Crystal; Space group; Method; Result
tetragonal LaAu2GeSi; I4mm; r2SCAN; "interband ε2 (3 eV) 15; interband ε2 (5 eV) 7.3"
BaIrAl2; Cmcm; r2SCAN; "nearest neighbours (Ir–Al) 2.54 Å; nearest neighbours (Ba–Ir) 3.20 Å"
tetragonal LaNiAuSn2; P4/nmm; r2SCAN; "electrons per atom (filled shells, La 5d) 2.3; band centre from the Fermi level (filled shells, La 5d) -2.41 eV; electrons per atom (filled shells, La 4f) 0.2; band centre from the Fermi level (filled shells, La 4f) -1.68 eV; electrons per atom (filled shells, Ni 3d) 8.9; band centre from the Fermi level (filled shells, Ni 3d) -1.95 eV"
Mg2TaN3; Cmc21; r2SCAN + SOC; "valence spin splitting 16 meV; conduction spin splitting 0.00 meV"
MgCdO2; I-42d; r2SCAN + SOC; "valence spin splitting 0.00 meV; conduction spin splitting 0.00 meV"
orthorhombic CaBiGaB2O7; Cmm2; HSE06; computed band gap 4.98 eV
orthorhombic Cd2UWO8; Cmmm; r2SCAN; volume 13.5 Å³/atom
monoclinic In4I3Cl2; C2/m; r2SCAN+rVV10; states at Fermi level with spin-orbit coupling 0.35 per eV per atom
orthorhombic Y2Au2Sn3; Cmcm; r2SCAN; "absorption of a small sphere in water (400 to 700 nm) 14 μm²/μm³; absorption of a small sphere in water (700 to 1350 nm) 3.9 μm²/μm³"
Mg3Ni9GeC2; P-3m1; r2SCAN; "reflectance (450 nm) 43 %; reflectance (550 nm) 55 %; reflectance (633 nm) 60 %; reflectance (650 nm) 60 %"
triclinic CrNi4Pt7; P-1; r2SCAN; formation energy -0.13 eV/atom
monoclinic (NO2)ClO4; C2/c; r2SCAN+rVV10 shifted to the HSE06 gap; "onset of direct absorption at 1 per μm 3.87 eV; computed onset above band gap 0.02 eV; onset of direct absorption at 10 per μm 3.95 eV; direct absorption at 589 nm 0.00 per μm; efficiency of an ideal solar cell 0.5 μm thick by direct absorption 0.1 %"